gaseous AsMe2(NEtMe), name: (ethylmethylamino)dimethylarsine / ωB97M-V//ωB97X-D3(BJ) / N 2p share of the orbital emptied by vertical ionization 68 % / C 2p share of the orbital emptied by vertical ionization 14 % / H 1s share of the orbital emptied by vertical ionization 11 % / root-mean-square radius of the orbital emptied by vertical ionization 1.7 Å
amorphous Al2O3 between Mo(110) electrodes with 6.2 more O per nm², Mo atom (bonded to 1 C at 2.18 Å, 1 O at 2.47 Å and 6 Mo at 2.54 to 3.19 Å; bonded to the added C; in the electrode's outer plane) at interstitial C (in the electrode's outer plane) in a stack / r2SCAN ΔSCF (remark: atoms' shifts narrowly missed their lab check; one small model of the interface; the stack has a lower, rebuilt form; includes a wider rearrangement of the stack) / core-level Mo 3d binding-energy shift (relative to the same atom without the defect) -0.09 eV
ZnO(0001) (wurtzite, hydroxylated, 5.6 bridging OH/nm²), surface Zn atom (bonded to 4 O; 1.2 Å below the adsorbate-free surface's top heavy atom; one of 3 alike) beside reacted B2H6 (rearranged), coverage 0.92 per nm² / HSE06 ΔSCF on r2SCAN+rVV10 geometries (remark: its lab check passed, but had no case like this; the slab has an unscreened polarization field; the slab's own field lowers the top's lines by roughly 0.2 eV against the substrate's; its calibration, in a metal, may not carry over; other products may be lower) / core-level Zn 2p3/2 binding energy (from the vacuum level of the adsorbate-free surface, calibrated to one measured line) 1024.59 eV
atomic F adsorbed on Al/Cu-terminated η2-CuAl(001) (axes b < c < a) / rev-vdW-DF2 / shortest bond from adsorbate F to surface Al 1.69 Å